Ni7Ag [Fm-3m], on the lattice of Pd7Ag / GGA-PBEsol / net magnetization: 0.60 μ_B/atom
InMnGaF6 [P312] / AM05 / net magnetization: 0.56 μ_B/atom
Fe2Pd2Al [R-3m] / PBEsol+SOC / net magnetization: 1.15 μ_B/atom
MgMn2Au3 [P4/mmm] / r²SCAN (remark: not the ground state) / net magnetization: 1.45 μ_B/atom
NiCu [Pmma], same cell size and shape as PtCu / r²SCAN / net magnetization: 0.30 μ_B/atom
Ba2FeCd [R3m] / DFT-LDA / net magnetization: 0.00 μ_B/atom
MnCo5Ni2 [I4/mmm], same cell size and shape as MnCo5Pt2 / r2SCAN+rVV10 / net magnetization: 1.82 μ_B/atom
ZrTiCl4F2 [I4/mmm] / PBEsol+SOC / net magnetization: 0.24 μ_B/atom
SrEuIr4Ge4 [Cmmm] / GGA-PBEsol / net magnetization: 0.69 μ_B/atom
Ru3Si [Fm-3m] / BLYP / net magnetization: 0.40 μ_B/atom
V4In3 [P6/mmm], on the lattice of Ti4In3 / optB88-vdW (remark: doubtful) / net magnetization: 0.44 μ_B/atom
MgRuSn2O6 [C2/m] / GGA-PBEsol / net magnetization: 0.06 μ_B/atom
Sr2RuInO6 [Fm-3m] / r²SCAN (remark: not the ground state) / net magnetization: 0.30 μ_B/atom
MgCo2Al3 [P4/mmm], same cell size and shape as MgRu2Al3 / GGA-PBEsol / net magnetization: 0.20 μ_B/atom
AgCuF6 [P312] / PBEsol+SOC / net magnetization: 0.00 μ_B/atom
rhombohedral GdOF / r2SCANh / net magnetization: 2.33 μ_B/atom